First-principles data

- Hf-Sn compound Hf8Sn (I4/mmm, No. 139), (101) surface, 7.8 Å thick layer: DFT (LDA) theoretical band gap 0.00 eV
- Zr3Nb2Ge3 (P63/mcm), Ga substituting for Ge, 1 in 12: DFT-r2SCAN lattice constant a 7.945 Å, lattice constant c 5.447 Å, mean distance from the doped site to its 11 nearest neighbours 2.890 Å, change in volume per atom 0.101 %